Q: What does GGA-PBEsol give for the band of the C-H stretch of CH2 bonded to C and N (the lower in wavenumber of 2 such; one mode per cell) at the reacting site after the step O-H* + O-Hf(NEtMe)3* → (O)2Hf(NEtMe)2* + HNEtMe (earlier: Hf(NEtMe)4 binds at O-H and loses NEtMe as HNEtMe) on amorphous SiO₂ surface model (OH coverage = 4.1 nm⁻²) (slab model with a cell area of 1.5 nm²) (remark: such values missed their lab check in r2SCAN+rVV10; one small patch, and a learned potential made the glass; the product may have lower forms)?
A: The harmonic wavenumber is 2872 cm-1.

Q: What does rev-vdW-DF2 give for the band of the antisymmetric B-H stretch of BH2 bonded to Si (one mode per cell) at the reacting site after the step BH3(g) → BH2* + H* (at the two atoms of one dimer (bare Si and bare Si)) on clean Si(001)-2×1 (2.4 nm² cell) (remark: the product may have lower forms)?
A: The harmonic wavenumber is 2595 cm-1.